{"formula": "Al3Hf", "sg": "I4/mmm", "case": "added Hf atom, having taken the site of one Al, which it pushed off, D022 structure", "xc": "r2SCAN + dilute-defect thermodynamics", "remark": "not checked against measurements; may not be converged with the cell's size", "effective defect formation energy in the stoichiometric compound at low temperature [eV]": 1.99}